First-principles data

| crystal | space group | functional | E_form [eV/atom] |
|---|---|---|---|
| Mo4S3SeTe4 | No. 156 | vdW-DF2 | -0.4 |